First-principles data

Crystal & Symmetry & Case & Theory & Remark & Magnetic moment per atom [μB per atom] \\
\hline
Ag2FeNi3O8 (silver iron nickel oxide) & R-3m & - & LDA & - & 0.0 \\
monoclinic CuF2 & - & -3% uniaxial strain along [001] & r2SCAN & not the ground state & 0.3 \\